{"formula": "methylated amorphous SiO2 (a model of SiOCH), with 2.8 Si-CH3 and 1.4 OH per nm²", "case": "H2 adsorbed on a full inhibitor layer of pivalic acid (bound by tBuCOOH + OH* → C5H9O2* + H2O; 0.7 per nm²), 1.45 nm² cell", "xc": "transition-state theory on optB88-vdW//r2SCAN+rVV10", "remark": "r2SCAN+rVV10 missed its lab check on layers' densities and losses; one patch of a glass that a learned potential made; the slab may have a lower form", "Arrhenius activation energy of molecular desorption at 250 °C [eV]": 0.06, "log10(k_des/s⁻¹) for molecular desorption at 150 °C": 11.2, "log10(k_des/s⁻¹) for molecular desorption at 250 °C": 11.4, "log10(k_des/s⁻¹) for molecular desorption at 350 °C": 11.5, "log10(k_des/s⁻¹) for molecular desorption at 450 °C": 11.5}
{"formula": "pristine Ru(0001)", "case": "RuO4 adsorbed on a full inhibitor layer of trichloro(propyl)silane (bound by Si(nPr)Cl3 → SiC3H7Cl* + 2 Cl*; 1.3 per nm²), less one molecule per cell,, 1.57 nm² surface unit cell", "xc": "transition-state theory on r2SCAN+rVV10", "remark": "not checked against measurements; with estimated vibrations", "Arrhenius activation energy of molecular desorption at 250 °C [eV]": 4.77, "log10 of the frequency factor for molecular desorption in s⁻¹ at 250 °C": 17.7, "log10(k_des/s⁻¹) for molecular desorption at 150 °C": -39.1, "log10(k_des/s⁻¹) for molecular desorption at 250 °C": -28.2, "log10(k_des/s⁻¹) for molecular desorption at 350 °C": -20.8}
{"formula": "bare Cu(111)", "case": "tetrakis(dimethylamido)molybdenum adsorbed, 0.88 nm² cell", "xc": "transition-state theory on rev-vdW-DF2//r2SCAN+rVV10", "remark": "this method missed its lab check on desorption; crowded by its periodic images", "Arrhenius activation energy of molecular desorption at 250 °C [eV]": 1.11, "log10(k_des/s⁻¹) for molecular desorption at 150 °C": 8.3, "log10(k_des/s⁻¹) for molecular desorption at 250 °C": 10.9, "log10(k_des/s⁻¹) for molecular desorption at 350 °C": 12.6}
{"formula": "bare TiN(100) surface", "case": "thiophene adsorbed, 1.16 nm² surface unit cell", "xc": "transition-state theory on optB88-vdW//r2SCAN+rVV10", "remark": "not checked against measurements", "Arrhenius activation energy of molecular desorption at 250 °C [eV]": 1.02, "log10(k_des/s⁻¹) for molecular desorption at 150 °C": 6.0, "log10(k_des/s⁻¹) for molecular desorption at 250 °C": 8.4, "log10(k_des/s⁻¹) for molecular desorption at 350 °C": 9.9, "log10(k_des/s⁻¹) for molecular desorption at 450 °C": 11.0}
{"formula": "amorphous Si3N4 with 4.3 NH2 and 4.3 NH per nm²", "case": "tricarbonyl(trimethylenemethane)ruthenium adsorbed on a full inhibitor layer of benzotriazole (bound by benzotriazole + NH2* → C6H4N3* + NH3; 3.4 per nm²), less one molecule per cell,, 1.16 nm² cell", "xc": "transition-state theory on HSE06-D3(BJ)//r2SCAN+rVV10", "remark": "not checked against measurements; one patch of a glass that a learned potential made; the slab has a lower form; with estimated vibrations", "Arrhenius activation energy of molecular desorption at 250 °C [eV]": 0.63, "log10(k_des/s⁻¹) for molecular desorption at 150 °C": 10.0, "log10(k_des/s⁻¹) for molecular desorption at 250 °C": 11.5, "log10(k_des/s⁻¹) for molecular desorption at 350 °C": 12.4}
{"formula": "pristine W(110)", "case": "bis(tert-butylimido)bis(dimethylamido)molybdenum adsorbed on a full inhibitor layer of (dimethylamino)trimethylsilane (bound by SiMe3(NMe2) → SiC5H14N* + ½ H2; 2.0 per nm²), less one molecule per cell,, 1.48 nm² surface unit cell", "xc": "transition-state theory on r2SCAN+rVV10", "remark": "not checked against measurements; the inhibitors move aside, over an unknown barrier; with estimated vibrations", "Arrhenius activation energy of molecular desorption at 250 °C [eV]": 3.42, "log10 of the frequency factor for molecular desorption in s⁻¹ at 250 °C": 23.5, "log10(k_des/s⁻¹) for molecular desorption at 150 °C": -17.3, "log10(k_des/s⁻¹) for molecular desorption at 250 °C": -9.5, "log10(k_des/s⁻¹) for molecular desorption at 350 °C": -4.2}
{"formula": "pristine Mo(110)", "case": "butanal adsorbed, 1.12 nm² surface unit cell", "xc": "transition-state theory on optB88-vdW//r2SCAN+rVV10", "remark": "not checked against measurements", "Arrhenius activation energy of molecular desorption at 250 °C [eV]": 2.24, "log10(k_des/s⁻¹) for molecular desorption at 150 °C": -8.0, "log10(k_des/s⁻¹) for molecular desorption at 250 °C": -2.9, "log10(k_des/s⁻¹) for molecular desorption at 350 °C": 0.6, "log10(k_des/s⁻¹) for molecular desorption at 450 °C": 3.0}
{"formula": "amorphous Al2O3 with 7.2 OH per nm²", "case": "Mo(CO)6 adsorbed on a full inhibitor layer of isopropanol (bound by iPrOH + OH* → C3H7O* + H2O; 3.6 per nm²), less one molecule per cell,, 1.11 nm² cell", "xc": "transition-state theory on HSE06-D3(BJ)//r2SCAN+rVV10", "remark": "not checked against measurements; one patch of a glass that a learned potential made; the slab has a lower form; with estimated vibrations", "Arrhenius activation energy of molecular desorption at 250 °C [eV]": 0.58, "log10(k_des/s⁻¹) for molecular desorption at 150 °C": 9.5, "log10(k_des/s⁻¹) for molecular desorption at 250 °C": 10.9, "log10(k_des/s⁻¹) for molecular desorption at 350 °C": 11.7}
{"formula": "a-HfO₂ (6.7 OH/nm²)", "case": "tetrakis(dimethylamido)hafnium adsorbed on a full inhibitor layer of pivalic acid (bound by tBuCOOH + OH* → C5H9O2* + H2O; 3.3 per nm²), less one molecule per cell,, 1.19 nm² surface unit cell", "xc": "transition-state theory on optB88-vdW//r2SCAN+rVV10", "remark": "not checked against measurements; one patch of a glass that a learned potential made; with estimated vibrations", "Arrhenius activation energy of molecular desorption at 250 °C [eV]": 1.24, "log10(k_des/s⁻¹) for molecular desorption at 150 °C": 4.3, "log10(k_des/s⁻¹) for molecular desorption at 250 °C": 7.1, "log10(k_des/s⁻¹) for molecular desorption at 350 °C": 9.0}
{"formula": "OH-terminated a-WO₃ (4.1 OH/nm²) as a model for tungsten native oxide", "case": "HfCl4 adsorbed on a full inhibitor layer of bis(dimethylamino)dimethylsilane (bound by SiMe2(NMe2)2 + 2 H* → SiC4H13N* + C2H7N; 2.0 per nm²), less one molecule per cell,, 1.46 nm² surface unit cell", "xc": "transition-state theory on HSE06-D3(BJ)//r2SCAN+rVV10", "remark": "not checked against measurements; one patch of a glass that a learned potential made; with estimated vibrations", "Arrhenius activation energy of molecular desorption at 250 °C [eV]": 2.07, "log10(k_des/s⁻¹) for molecular desorption at 150 °C": -6.9, "log10(k_des/s⁻¹) for molecular desorption at 250 °C": -2.1, "log10(k_des/s⁻¹) for molecular desorption at 350 °C": 1.1}